Simulation summary

HSE06 hybrid DFT predicts that FeSeO4·H2O [C2/c] has a largest sphere-integrated Fe moment magnitude of 3.47 Bohr magnetons. HSE06 hybrid DFT gives MgKRb2F6 [I4/m] a largest sphere-integrated F moment magnitude of 0.24 Bohr magnetons. HSE06 hybrid DFT predicts that ordered RbMg1.5Hg0.5F6 [R-3m] has a largest sphere-integrated Hg moment magnitude of 0.58 Bohr magnetons and a largest sphere-integrated F moment magnitude of 0.23 Bohr magnetons. HSE06 hybrid DFT gives MnFe7P8O32 [Pm] a largest sphere-integrated Fe moment magnitude of 4.02 Bohr magnetons and a largest sphere-integrated Mn moment magnitude of 3.28 Bohr magnetons.